formula & space group & functional & remark & net magnetic moment μ [Bohr magnetons per atom] \\
\hline
orthorhombic AlOF & Fddd & r²SCAN & - & 0.00 \\
orthorhombic Lu$_3$Y$_2$Pt$_2$In & Cmcm & r²SCAN & - & 0.00 \\
orthorhombic Lu$_2$Te$_3$ & Cmc2$_1$ & r²SCAN+rVV10 & - & 0.00 \\
triclinic MgNiSb$_2$F$_{16}$ & P-1 & r²SCAN+rVV10 & - & 0.00 \\
matlockite-type BiOI & - & HSE06+D3 & - & 0.00 \\
rhombohedral MgBH & R-3m & r²SCAN & - & 0.00 \\
orthorhombic In$_2$CrGeO$_8$ & Amm2 & r²SCAN & - & 0.00 \\
rock-salt PbSe & Fm-3m & r²SCAN+rVV10 & - & 0.00 \\
orthorhombic BaZnBr$_4$ & Pnna & r²SCAN+rVV10 & - & 0.00 \\
orthorhombic AcPd$_2$B & Cmcm & r²SCAN & - & 0.00 \\
HoRu3B2 & P6/mmm, hexagonal & r²SCAN & 4f moments left out & 0.00 \\
CoNbO4 & C2/m & r²SCAN+rVV10 & - & 0.00 \\